orthorhombic KMnPuSe3 (Cmcm, orthorhombic) by HSE06 -> calculated E_gap 2.53 eV
triclinic Tc2As3 (P-1, triclinic) by r²SCAN -> calculated E_gap 0.00 eV
hexagonal Co2SbTe2 (P6_3/mmc, hexagonal) by HSE06 -> calculated E_gap 0.00 eV
tetragonal CaPtGe2Si (I4mm, tetragonal) by HSE06 -> calculated E_gap 0.00 eV
tetragonal Ca2LaCBi (P4/mmm, tetragonal) by HSE06 -> calculated E_gap 0.00 eV
rhombohedral K3NaMgCl6 (R-3c, rhombohedral) by HSE06 -> calculated E_gap 6.63 eV
rhombohedral Rb2NaNp3O12 (R-3m, rhombohedral) by HSE06 -> calculated E_gap 2.72 eV
rhombohedral Y7NBr12 (R-3, rhombohedral) by HSE06 -> calculated E_gap 0.00 eV
monoclinic CsGa3S5 (P2_1/c, monoclinic) by r²SCAN+rVV10 -> calculated E_gap 3.33 eV
monoclinic Pb2CdO2F2 (C2/m, monoclinic) by r²SCAN+rVV10 -> calculated E_gap 2.60 eV
Ca3RhIn3Ge2 (P-62m) by r²SCAN -> calculated E_gap 0.00 eV
monoclinic Tl3AcNp2Te6 (C2/m, monoclinic) by HSE06 -> calculated E_gap 1.21 eV
monoclinic SrAl2SiS6 (C2/c, monoclinic) by HSE06 -> calculated E_gap 3.95 eV
orthorhombic Rb3Al2Bi3 (Cmcm, orthorhombic) by HSE06 -> calculated E_gap 0.85 eV
Ba2TbInSe5 (Cmc21) by HSE06 (remark: 4f levels left out) -> calculated E_gap 2.02 eV
Rb2MgMnBr6 (R-3m) by HSE06 -> calculated E_gap 4.23 eV